We ran PBE0-D3(BJ)//ωB97X-D3(BJ) on the reactant-side complex (gas-phase silylation, InCl₃ + SiHCl₃ → In(SiCl₃)Cl₂ + HCl) (singlet state) (remark: not checked against measurements) and found that its enthalpy at 298 K relative to the separated reactants is -30.3 kJ/mol.
When a pair of neutral Al and Se atoms in vacuum (lowest electronic state found, relative to the separated-atom limit) is calculated with scalar-relativistic LDA (remark: not checked against measurements), the interaction energy (2 Å apart) is -4.406 eV.